Calculated properties

Formula	Case	Functional	Remark	Result
isolated neutral Ni–Mo atom pair	lowest electronic state found, spin-unrestricted	scalar-relativistic Hartree-Fock	unlike r2SCAN's	difference between the numbers of majority- and minority-spin electrons at 1.4 Å 6; difference between the numbers of majority- and minority-spin electrons at 1.5 Å 6
isolated neutral He–Tc atom pair	lowest electronic state found, spin-unrestricted	scalar-relativistic r2SCAN	-	difference between the numbers of majority- and minority-spin electrons at 0.7 Å 3; difference between the numbers of majority- and minority-spin electrons at 0.8 Å 3; difference between the numbers of majority- and minority-spin electrons at 0.9 Å 3; difference between the numbers of majority- and minority-spin electrons at 1 Å 3; difference between the numbers of majority- and minority-spin electrons at 1.1 Å 3; difference between the numbers of majority- and minority-spin electrons at 1.2 Å 3
isolated neutral Ca–Sb atom pair	lowest electronic state found, spin-unrestricted	scalar-relativistic r2SCAN	spin-contaminated, so the true ground state's may differ	difference between the numbers of majority- and minority-spin electrons at 0.25 Å 1
an isolated pair of neutral Zr and Tc atoms	lowest electronic state found, spin-unrestricted	scalar-relativistic LDA	unlike r2SCAN's	difference between the numbers of majority- and minority-spin electrons at 0.4 Å 3
isolated neutral Ga–Ba atom pair	lowest electronic state found, spin-unrestricted	scalar-relativistic r2SCAN	-	difference between the numbers of majority- and minority-spin electrons at 0.7 Å 3; difference between the numbers of majority- and minority-spin electrons at 0.8 Å 3; difference between the numbers of majority- and minority-spin electrons at 0.9 Å 1; difference between the numbers of majority- and minority-spin electrons at 1 Å 1; difference between the numbers of majority- and minority-spin electrons at 1.1 Å 1; difference between the numbers of majority- and minority-spin electrons at 1.2 Å 1
isolated neutral Ne–Ba atom pair	lowest electronic state found, spin-unrestricted	scalar-relativistic r2SCAN	the basis may hold a barely bound electron too tightly	difference between the numbers of majority- and minority-spin electrons at 0.35 Å 0.00
isolated neutral K–Pd atom pair	lowest electronic state found, spin-unrestricted	scalar-relativistic r2SCAN	-	difference between the numbers of majority- and minority-spin electrons at 0.6 Å 1; difference between the numbers of majority- and minority-spin electrons at 0.7 Å 1; difference between the numbers of majority- and minority-spin electrons at 0.8 Å 1; difference between the numbers of majority- and minority-spin electrons at 0.9 Å 1; difference between the numbers of majority- and minority-spin electrons at 1 Å 1; difference between the numbers of majority- and minority-spin electrons at 1.1 Å 1
isolated neutral As–Y atom pair	lowest electronic state found, spin-unrestricted	scalar-relativistic r2SCAN	-	difference between the numbers of majority- and minority-spin electrons at 2.2 Å 0.00
isolated neutral K–Ru atom pair	lowest electronic state found, spin-unrestricted	scalar-relativistic Hartree-Fock	unlike r2SCAN's	difference between the numbers of majority- and minority-spin electrons at 2 Å 3
isolated neutral Si–Zr atom pair	lowest electronic state found, spin-unrestricted	scalar-relativistic LDA	unlike r2SCAN's	difference between the numbers of majority- and minority-spin electrons at 1.4 Å 0.00; difference between the numbers of majority- and minority-spin electrons at 1.5 Å 0.00
isolated neutral O–Ca atom pair	lowest electronic state found, spin-unrestricted	scalar-relativistic PBE0	unlike r2SCAN's	difference between the numbers of majority- and minority-spin electrons at 0.125 Å 2; difference between the numbers of majority- and minority-spin electrons at 0.15 Å 2; difference between the numbers of majority- and minority-spin electrons at 0.2 Å 2; difference between the numbers of majority- and minority-spin electrons at 0.25 Å 2; difference between the numbers of majority- and minority-spin electrons at 0.3 Å 2; difference between the numbers of majority- and minority-spin electrons at 0.35 Å 2
isolated neutral Si–Sb atom pair	lowest electronic state found, spin-unrestricted	scalar-relativistic r2SCAN	-	difference between the numbers of majority- and minority-spin electrons at 2.2 Å 1